Computed values

transition-state theory on HSE06-D3(BJ)//r2SCAN+rVV10 gives the reaction OctPO3H2 → C8H18O3P* + H* (by O-H scission; OctPO3H2 = octylphosphonic acid) on amorphous HfO2 with 6.7 OH per nm² (2.39 nm² cell, gas at 10 Pa) (remark: r2SCAN+rVV10 missed its lab check on sticking probabilities; a lower path may exist; one patch of a glass that a learned potential made; the product can fall back, so it assumes a further step that takes 1 s; with estimated vibrations) a log10 of the site-normalised net rate (s⁻¹) at 150 °C, parallel reactions not considered of 4.2, a log10 of the site-normalised net rate (s⁻¹) at 250 °C, parallel reactions not considered of 3.9, a log10 of the site-normalised net rate (s⁻¹) at 350 °C, parallel reactions not considered of 3.3 and a log10 of the site-normalised net rate (s⁻¹) at 450 °C, parallel reactions not considered of 2.0.